Simulation summary

* B₂CoLaRu (I-4m2, #119), neutral lanthanum on the cobalt site (LaCo), pure-element reservoirs, 25-atom supercell: DFT (r2SCAN) formation energy 5.18 eV
* (10-10) InScZr surface (P6₃/mmc, #194), 4.3 Å thick layer: PET-OMat-S (machine-learned potential) surface energy 1.30 J/m2
* D019 WIr3 (P63/mmc), neutral Ir vacancy, 24-atom cell: DFT (r2SCAN) density of states within about 0.4 eV of the Fermi level 0.538 states/eV per atom
* Te2Se (P63mc), sheet, 1 layer: HSE06+BSE binding energy of the lowest direct exciton 0.251 eV, energy of the lowest bright exciton 1.309 eV
* MoNi₂Ti₃ (P4/mmm, #123), neutral titanium vacancy (VTi) (next to 4 Mo, 4 Ni and 6 Ti), calculated in a cell of 24 atoms: DFT (r2SCAN) density of states within about 0.4 eV of the Fermi level 1.005 states/eV per atom
* As₄Cu₂Mg₂Sr₃ (P-3m1, #164): vdW-DF3-opt2 calculated widest gap near the Fermi level 0.314 eV, calculated gap between filled and empty levels 0.314 eV
* (1 0 0) CuTiZr surface (P4/nmm, #129), 4.6 Å thick layer: r²SCAN+rVV10 density of states within about 0.2 eV of the Fermi level 1.387 states/eV per atom
* Ba3ScHf2O9 (P-3m1), neutral Hf vacancy, 30-atom cell: DFT-PBEsol density of states within about 0.4 eV of the Fermi level 0.943 states/eV per atom
* (11-20) CuRh₃ surface (P-6m2, #187), 8.0 Å thick layer: r²SCAN-L (remark: doubtful: it includes the strain energy of another functional's geometry) surface energy 2.14 J/m2
* Sc₆SiZn₅ (Cmmm, #65): DFT-PBEsol (remark: without LO-TO splitting) highest zone-center phonon frequency 304 cm-1
* Ge₄HfIr₂Ni₄Ti (I4mm, #107): hybrid DFT (HSE06) density of states within about 0.4 eV of the Fermi level 0.539 states/eV per atom
* CHfTeZr (P6₃mc, #186), neutral tellurium on the hafnium site (TeHf), pure-element reservoirs, 32-atom supercell: MS-PBEl (remark: doubtful: it includes the strain energy of another functional's geometry) formation energy 5.32 eV
* Hf8C2N3 (C2/m), neutral Hf vacancy (next to 2 C and 2 N), 26-atom cell, from the pure elements: r²SCAN+SOC (remark: doubtful: it includes the strain energy of another functional's geometry) formation energy 4.77 eV
* Al₃GaN₂P₂ (Cm, #8), carbon atom occupying a nitrogen lattice site (CN) (next to 3 Al and 1 Ga), 1 in every 8 substituted: PBEsol+D3(BJ) (remark: doubtful: it includes the strain energy of another functional's geometry) substitution energy 2.40 eV
* NbIr7 (Fm-3m): DFT (r2SCAN) lattice constant a 7.745 Å
* Nb3W4Mo (P4mm), (110) surface, 11.2 Å film: hybrid DFT (HSE06) (remark: doubtful: it includes the strain energy of another functional's geometry) surface energy 3.14 J/m2